DFT results

[r2SCAN molecular dynamics] hydroxylated monoclinic HfO2(001), with 7.6 bridging OH per nm², then modified (added HF: 5.7 per nm²), recoil ejection of HfF from the surface, outward-normal kick to HfF (5× Hf-O, 1× Hf-F surface bonds, Hf at −1.93 Å relative to the highest atom), 1.06 nm² cell area, 0 K, one trajectory, 13.02 eV recoil (remark: may be off, as the trajectory didn't conserve energy well): net potential-energy increase ΔE_p after 200.8 fs = 9.48 eV, net potential-energy increase ΔE_p after 263.8 fs = 9.59 eV, net potential-energy increase ΔE_p after 347.6 fs = 8.79 eV, net potential-energy increase ΔE_p after 435.7 fs = 9.59 eV, net potential-energy increase ΔE_p after 515.44 fs = 9.97 eV